BaLa2Te5O14 (C2/c) by r2SCAN meta-GGA -> 1D u_rms(Ba) at 0 K 0.042 Å, 1D u_rms(La) at 0 K 0.034 Å, 1D u_rms(Te) at 0 K 0.036 Å, 1D u_rms(O) at 0 K 0.065 Å
GaRuMoLi (F-43m) by r2SCAN meta-GGA -> 1D u_rms(Li) at 0 K 0.077 Å, 1D u_rms(Mo) at 0 K 0.032 Å, 1D u_rms(Ru) at 0 K 0.032 Å, 1D u_rms(Ga) at 0 K 0.039 Å
In8RhCe2 (P4/mmm) by r2SCAN meta-GGA -> 1D u_rms(Ce) at 0 K 0.034 Å, 1D u_rms(Rh) at 0 K 0.037 Å, 1D u_rms(In) at 0 K 0.041 Å
Fe4Sr2Ba2O11 (Cmmm) by r²SCAN+U -> 1D u_rms(Ba) at 0 K 0.034 Å, 1D u_rms(Sr) at 0 K 0.038 Å, 1D u_rms(Fe) at 0 K 0.038 Å, 1D u_rms(O) at 0 K 0.060 Å
Na5Tm4Si4O16F (I-4) by r2SCAN meta-GGA -> 1D u_rms(Na) at 0 K 0.068 Å, 1D u_rms(Tm) at 0 K 0.030 Å, 1D u_rms(Si) at 0 K 0.040 Å, 1D u_rms(O) at 0 K 0.057 Å, 1D u_rms(F) at 0 K 0.061 Å
orthorhombic calcium metatantalate by r2SCAN meta-GGA -> 1D u_rms(Ca) at 0 K 0.048 Å, 1D u_rms(Ta) at 0 K 0.027 Å, 1D u_rms(O) at 0 K 0.054 Å
SrCaZnSbP (Cmc21) by r²SCAN+rVV10 -> 1D u_rms(Sr) at 0 K 0.044 Å, 1D u_rms(Ca) at 0 K 0.057 Å, 1D u_rms(Zn) at 0 K 0.050 Å, 1D u_rms(Sb) at 0 K 0.040 Å, 1D u_rms(P) at 0 K 0.053 Å
IrGeP (Pmn2_1) by r2SCAN meta-GGA -> 1D u_rms(Ir) at 0 K 0.026 Å, 1D u_rms(Ge) at 0 K 0.036 Å, 1D u_rms(P) at 0 K 0.041 Å
titanium dioxide(B) by r2SCAN meta-GGA -> 1D u_rms(Ti) at 0 K 0.038 Å, 1D u_rms(O) at 0 K 0.057 Å
Zn2HgMgSe4 (I-42m) by r²SCAN+rVV10 -> 1D u_rms(Mg) at 0 K 0.060 Å, 1D u_rms(Hg) at 0 K 0.045 Å, 1D u_rms(Zn) at 0 K 0.050 Å, 1D u_rms(Se) at 0 K 0.044 Å
SnZnCa (P6_3mc) by r2SCAN meta-GGA -> 1D u_rms(Ca) at 0 K 0.053 Å, 1D u_rms(Zn) at 0 K 0.049 Å, 1D u_rms(Sn) at 0 K 0.038 Å
Cr5Si3 (I4/mcm) by r2SCAN meta-GGA -> 1D u_rms(Cr) at 0 K 0.039 Å, 1D u_rms(Si) at 0 K 0.045 Å
Cd4TeSe3 (Pmm2) by r²SCAN+rVV10 -> 1D u_rms(Cd) at 0 K 0.048 Å, 1D u_rms(Te) at 0 K 0.043 Å, 1D u_rms(Se) at 0 K 0.046 Å
IrTiSi (Pnma) by r2SCAN meta-GGA -> 1D u_rms(Ti) at 0 K 0.044 Å, 1D u_rms(Ir) at 0 K 0.028 Å, 1D u_rms(Si) at 0 K 0.044 Å
NaNO2 (Imm2) by r2SCAN meta-GGA -> 1D u_rms(Na) at 0 K 0.070 Å, 1D u_rms(N) at 0 K 0.072 Å, 1D u_rms(O) at 0 K 0.077 Å
In4MnCuS8 (R3m) by r2SCAN meta-GGA -> 1D u_rms(Cu) at 0 K 0.053 Å, 1D u_rms(Mn) at 0 K 0.048 Å, 1D u_rms(In) at 0 K 0.041 Å, 1D u_rms(S) at 0 K 0.052 Å